{"formula": "orthorhombic Mn₂Fe₂Co", "sg": "Fmmm, #69", "case": "(010)-oriented surface, film thickness 5.9 Å", "xc": "MEAM (force field)", "E_surf [J m⁻²]": 2.00}